Simulation summary

With RPBE//rev-vdW-DF2, we obtain for CH3CH2I* → C2H5* + I*, Ru(0001), 3.1 Me-amd nm⁻² precoverage (1.59 nm² cell, Me-amd: N,N'-dimethylacetamidinate) (remark: not checked against measurements) a ΔE_r (each adsorbed species calculated separately) of -1.04 eV.
Calculations on the surface reaction Si2H6(ads) → 2 SiH3(ads) on Si-terminated CoSi2(111) with 6.3 CH2CHCH2 per nm² coadsorbed (1.12 nm² cell) with r2SCAN+rVV10//rev-vdW-DF2 (remark: not checked against measurements; the surface itself rearranges; the layer rearranges into a higher form than its reference, and a lower one may exist; the search may have missed a lower arrangement of the layer) yield a ΔE_r (each adsorbed species calculated separately) of 0.92 eV.
With rev-vdW-DF2//r2SCAN+rVV10, we obtain for the reaction SiCl3* → SiCl2* + Cl* (further dissociation; following Si2Cl6 → SiCl3* + SiCl3*; the grafted Si is bonded to one O of the surface; SiCl3 = trichlorosilyl) on bare α-Al2O3(0001) (1.37 nm² cell) (remark: not checked against measurements; the initial surface has a lower form) a ΔE_rxn of -1.68 eV.
With RPBE//rev-vdW-DF2, we obtain for the reaction Al(N(CH3)2)(acac)* → Al(acac)* + N(CH3)2* on Al/Cu-terminated θ-CuAl2(101) (acac: acetylacetonate) (remark: this method puts whole depositions too far uphill) a ΔE_r (each adsorbed species calculated separately) of 0.50 eV.
Calculations on the reaction CO* → C* + O* on Mo(110) precovered with 2.3 acac per nm² (1.75 nm² cell, acac: acetylacetonate) with optB88-vdW//rev-vdW-DF2 (remark: not checked against measurements; the layer has a lower arrangement that the search missed) yield a ΔE_r (each adsorbed species calculated separately) of -1.74 eV.
Calculations on the surface reaction Hf(CH3O)(CH3)* → Hf(CH3)* + CH3O* on the Si termination of HfSi(210) indexed with b < c < a with optB88-vdW//rev-vdW-DF2 (remark: this method puts whole depositions too far uphill) yield a ΔE_r (each adsorbed species calculated separately) of 1.01 eV.
Calculations on cyclo[CH(SiH2)CHCHCHCH]_ads → cyclo[CH(SiH)CHCHCHCH]_ads + H_ads at the Si/Ti-terminated Ti5Si3(0001) surface with optB88-vdW//rev-vdW-DF2 (remark: not checked against measurements; the program warned about an electronic state) yield a ΔE_r (each adsorbed species calculated separately) of -0.60 eV.
Calculations on the etch step (*O)3Si(CH3) + Cl(g) → (*O)3Si(CH2•) + HCl(g) (Cl• taking H) on α-cristobalite SiO2(101) with 4.9 single silanols per nm² (1.63 nm² cell) with RPBE//r2SCAN+rVV10 (remark: not checked against measurements; the product is barely a minimum; without the halogen atom's spin-orbit coupling) yield an energy of the adsorbed products relative to the separated reactants of -0.07 eV.
Calculations on CHC(ads) → C2(ads) + H(ads) over Si-precovered (14.4 per nm²) Ru/Si-terminated RuSi(110) of the CsCl type (0.97 nm² cell) with RPBE//rev-vdW-DF2 (remark: not checked against measurements; an adsorbed state may be short-lived; the surface itself rearranges) yield a ΔE_r (each adsorbed species calculated separately) of 0.67 eV.
With optB88-vdW//rev-vdW-DF2, we obtain for the splitting of surface-bound CH3CH2CH3 into surface-bound CH3CHCH3 and one hydrogen adatom on the nickel/silicon-terminated (010) face of NiSi (b the shortest axis, c the longest) (remark: not checked against measurements) a ΔE_r (each adsorbed species calculated separately) of -0.48 eV.
Calculations on the ligand transfer F* + TiCl4 → Cl* + TiFCl3, which hands Cl to the added Zr atom (originally bonded to 6 F; already with 2 Cl in place of as many F) on β-ZrF4(100) + 1 ZrF4 unit (1.54 nm² cell) with r2SCAN+rVV10 (remark: not checked against measurements; other bonds change too) yield a ΔE_rxn (separated reactants → separated products) of 0.13 eV and a desorption energy (E_des) of the gas-phase product of 0.46 eV.
Calculations on decomposition of adsorbed SiF(CH3)3 to adsorbed SiF(CH3)2 and adsorbed CH3 on the Pt(111) surface with RPBE//rev-vdW-DF2 (remark: not checked against measurements) yield a ΔE_r (each adsorbed species calculated separately) of -0.62 eV.
With HSE06-D3(BJ)//r2SCAN+rVV10, we obtain for the etch step (*Ge)GeH(OH)2 → *GeH + Ge(OH)2(g) (Ge(OH)2 leaving) on Ge(111), with one H on each top Ge atom (1.25 nm² cell) (remark: r2SCAN+rVV10 missed its lab check on desorption) a ΔE_rxn (to separated products) of 1.03 eV and a desorption energy of the gas-phase product of 0.35 eV.
With RPBE//r2SCAN+rVV10, we obtain for the ligand transfer F* + SOCl2 → Cl* + SOFCl, which hands Cl to a top Al atom (originally bonded to 5 F) on fivefold-coordinated site on the α-AlF3 (01-12) surface (1.92 nm² cell) (remark: not checked against measurements; the ligand ends on another atom) a ΔE_rxn (separated reactants → separated products) of 0.43 eV and a desorption energy (E_des) of the gas-phase product of -0.51 eV.
Calculations on the reaction P-O + H2S → P-SH + H-O of one molecule with one P-O bond in Si28B6P4O75 model of BPSG with three B and two P for every 14 Si (at one 1.57 Å bond picked as typical, with the attacked P bonded to 4 O, and the leaving O to 1 P and 1 Si at an angle of 123° to the bond) with r2SCAN on r2SCAN+rVV10 geometries (remark: the same calculation in r2SCAN+rVV10 missed its lab check on reaction energies; the glass is a bond-switching model) yield a Δ_rE relative to the infinitely separated molecule and glass, negative if exoergic of 0.95 eV.
Calculations on the etch step (*Si)2(*SiF)SiF + F(g) → (*Si)(*SiF)SiF2 + *Si• (F• breaking the Si-Si back bond) on silicon (100)-(2×1) with a single fluorine on each dimer atom (1.18 nm² cell) with HSE06-D3(BJ)//r2SCAN+rVV10 with a CCSD(T) cluster correction (remark: not checked against measurements; the path was followed in a higher electronic state) yield a reaction energy ΔE_r from the isolated reactants to the product of -3.53 eV.